Computed values

LaPdIn3 [I4mm] by PBEsol => ρ(300 K) 31.1 μΩ-cm